PBEsol gives Nb2PtNiSi2 [P21/m, No. 11] a mean atomic volume of 14.1 A^3/atom.